Simulation summary

CsLu₂Cu₃Se₅ (Cmcm, #63) / r²SCAN / electrons per atom (filled shells, Cs 5p): 6.0 / band centre from the valence band top (filled shells, Cs 5p): -8.71 eV / electrons per atom (filled shells, Lu 5d): 2.0 / electrons per atom (filled shells, Lu 4f): 14 / band centre from the valence band top (filled shells, Lu 4f): -5.20 eV / electrons per atom (filled shells, Cu 3d): 9.8
Ca₃Nb₄O₁₂F₂ (R3̄m, #166) / r²SCAN / energy above hull: 39 meV/atom / cohesive energy: 6.48 eV/atom / density: 4.23 g/cm³
Ag₄Au₄Al (I4/mmm, #139) / r²SCAN / absorption of a small sphere in water (400 to 700 nm): 35 μm²/μm³ / absorption of a small sphere in water (700 to 1350 nm): 1.3 μm²/μm³
C₁₂H₁₂Br₂Cl₂CuN₂ (P1̄, #2) / r2SCAN+rVV10 shifted to the HSE06 gap / refractive index at 589 nm (at 46° from b): 1.77 / refractive index at 589 nm (at 34° from c): 1.89 / refractive index at 589 nm (at 36° from a): 1.95